Crystal & Case & Method & Remark & Result \\
\hline
TiN(001)/a-ZrO2/TiN(001) stack with 5.2 extra O atoms per nm² & Ti atom (bonded to 5 N at 1.92 to 2.14 Å; 2.2 Å from the defect's centre; 0.3 Å into the electrode from the electrode's outer plane) at an O vacancy (1.9 Å into the amorphous ZrO2 from the electrode's outer plane) in a stack & PBEsol ΔSCF on r²SCAN geometries & atoms' shifts narrowly missed their lab check; one small model of the interface; a lower structure may be missing & Ti 2p3/2 CEBE (zero at EF, scale calibrated to one measured line) 455.66 eV; ΔEB(Ti 2p) relative to the electrode-interior average without the defect 0.13 eV; initial-state contribution to the Ti 2p core-level shift relative to the mean line position inside the electrode without the defect 0.09 eV; final-state contribution to the Ti 2p core-level shift relative to the mean line inside the electrode without the defect 0.04 eV \\
pristine (001) facet of C54-type TiSi2 & surface Ti atom (bonded to 8 Si, and to Cl and Mo of the adsorbate; level with the adsorbate-free surface's top heavy atom) beside intact adsorbed MoOCl4, areal coverage of 0.64 per square nanometer & RPBE ΔSCF on r²SCAN+rVV10 geometries & its lab check passed, but had no case like this; the thin slab distorts; the surface is metastable, as it has a lower form; partly dissociated, with a bond stretched by over 18%; its calibration, in a metal, may not carry over; at best metastable, as a reacted form is lower & BE(Ti 2p3/2) relative to the Fermi edge with single-line experimental calibration 454.03 eV \\
TiN(001)/monoclinic HfO2(010)/TiN(001) capacitor with excess oxygen (3.7 atoms/nm²) & Ti atom (bonded to 6 N at 1.84 to 2.40 Å; bonded to the added N; 0.3 Å outside the electrode's outer plane) at N on O's site (2.1 Å into the monoclinic HfO2(010) from the electrode's outer plane) in a stack & LAK ΔSCF on r²SCAN geometries & atoms' shifts narrowly missed their lab check; one small model of the interface & Ti 2p3/2 CEBE (zero at EF, scale calibrated to one measured line) 455.73 eV; ΔEB(Ti 2p) relative to the electrode-interior average without the defect 0.89 eV \\
Mo(110)/a-SiO2/Mo(110) stack with 1.8 extra O atoms per nm² & added Ti atom (bonded to 3 O at 1.88 to 2.04 Å and 2 Mo at 2.59 to 3.51 Å; 2.5 Å into the amorphous SiO2 from the electrode's outer plane) at Ti on Si's site (2.5 Å into the amorphous SiO2 from the electrode's outer plane) in a stack & PBEsol ΔSCF on r²SCAN geometries & atoms' shifts narrowly missed their lab check; one small model of the interface; the stack has a lower, rebuilt form; includes a wider rearrangement of the stack; a final state screened by an electron from the metal, up to 1 eV under the poorly screened one; the oxide's binding energies are probably too high & Ti 2p3/2 CEBE (zero at EF, scale calibrated to one measured line) 455.72 eV \\
TiN(111), with a full layer of NH in the places of the next N & Ti atom (in I3Ti; bonded to 3 I, and to 3 N of the surface) of the adsorbed product of the step N-H* + TiI4 → N-TiI3* + HI, coverage 1.08 per nm² & r²SCAN ΔSCF on r²SCAN+rVV10 geometries & its lab check passed, but had no case like this; an idealized termination; its calibration, in a metal, may not carry over; the product may have lower forms; less sure for a transition metal in a compound & BE(Ti 2p3/2) relative to the Fermi edge with single-line experimental calibration 455.48 eV \\
amorphous SiO2 between TiN(001) electrodes with 1.7 more O per nm² & Ti atom (bonded to 4 N at 2.08 to 2.12 Å; 2.1 Å from the defect's centre; 2.1 Å into the electrode from the electrode's other outer plane) at an N vacancy (4.2 Å into the electrode from the electrode's outer plane) in a stack & r²SCAN ΔSCF & atoms' shifts narrowly missed their lab check; one small model of the interface & Ti 2p3/2 CEBE (zero at EF, scale calibrated to one measured line) 454.46 eV; ΔEB(Ti 2p) relative to the electrode-interior average without the defect -0.64 eV \\
chlorinated rutile TiO2(110), with 2.6 terminal Cl and 2.6 bridging Cl per nm² & surface Ti atom (bonded to 5 O, and to O of the adsorbate; 2.5 Å below the adsorbate-free surface's top heavy atom) beside intact adsorbed EtOH, areal coverage of 0.87 per square nanometer & r²SCAN ΔSCF on r²SCAN+rVV10 geometries & its lab check passed, but had no case like this; its calibration, in a metal, may not carry over; less sure, as electrons probably drifted into a level that the hole pulls down; less sure for a transition metal in a compound & Ti 2p3/2 core ionization energy (relative to the vacuum level of the surface with no adsorbate, calibrated using one experimental peak) 464.46 eV \\
bixbyite-phase Y2O3(111) after hydroxylation, with 3.1 OH/nm² in bridging positions & Ti atom (in C6H18N3Ti; bonded to 3 N, and to O of the surface) of the adsorbed product of the step O-H* + Ti(NMe2)4 → O-Ti(NMe2)3* + HNMe2, areal coverage of 0.52 per square nanometer & HSE06 ΔSCF on r²SCAN+rVV10 geometries & its lab check passed, but had no case like this; its calibration, in a metal, may not carry over; the product may have lower forms; less sure, as electrons probably drifted into a level that the hole pulls down; less sure for a transition metal in a compound & Ti 2p3/2 core ionization energy (relative to the vacuum level of the surface with no adsorbate, calibrated using one experimental peak) 460.26 eV \\
amorphous Ta2O5 surface at a coverage of 4.7 OH per nm² & Ti atom (in Cl3Ti; bonded to 3 Cl, and to 3 O of the surface) of the adsorbed product of the step O-H* + TiCl4 → O-TiCl3* + HCl, areal coverage of 0.79 per square nanometer & r²SCAN ΔSCF on r²SCAN+rVV10 geometries & its lab check passed, but had no case like this; one small patch, and a learned potential made the glass; the surface is metastable, as it has a lower form; its calibration, in a metal, may not carry over; the product may have lower forms; less sure, as electrons probably drifted into a level that the hole pulls down; less sure for a transition metal in a compound & Ti 2p3/2 core ionization energy (relative to the vacuum level of the surface with no adsorbate, calibrated using one experimental peak) 462.85 eV \\